DFT results

TaVPd (P4mm), at 3 GPa
functional: PET-OMat-S (machine-learned potential)
cell volume per atom: 15.4 A^3/atom

Pb2Cr3As2O2 (I-4m2)
functional: PBEsol+DMFT
largest persistent d-electron local moment in the paramagnet: 3.681 μB
largest instantaneous d-electron local moment: 3.783 μB

ordered MoOI0.5Cl3.5 (P1)
functional: r2SCAN+rVV10
effective mass of electrons: 1.44 m0

Co4NiCu3 (R-3m), -0.5% biaxial strain in the (10-10) plane
functional: PET-OMat-S (machine-learned potential)
strain energy per atom: 0.537 meV per atom
mean biaxial stress (tension positive): -1.550 GPa